DFT results

[CCSD(T)//ωB97X-D3(BJ)] the gas-phase dissociative ionization e⁻ + AlH2(iBu) → AlH(iBu) + H⁺ + 2 e⁻ (remark: not checked against measurements): 0 K thermochemical limit for the reaction = 17.20 eV
[r²SCAN] rhombohedral Mo₆SnS₈ in R3̄, no. 148, r2SCAN-relaxed structure: vF (Fermi-surface average) = 1.79 ×10⁵ m/s
[PBE0-D3(BJ)//ωB97X-D3(BJ)] gas-phase dissociative ionization e⁻ + Zr(OEt)4 → Zr(OEt)3⁺ + OEt + 2 e⁻ (remark: not checked against measurements; a structure keeps a stray imaginary mode): 0 K thermochemical limit for the reaction = 10.35 eV
[r2SCAN+rVV10//rev-vdW-DF2] the reaction CoCl2* + Si(CH3)3* → CoCl* + SiCl(CH3)3* on Co(0001) (remark: the same calculation in rev-vdW-DF2 missed its lab check; the saddle is only one stage's, and another may be higher; DFT didn't follow the whole path): activation barrier from reactants adsorbed at infinite separation = 1.74 eV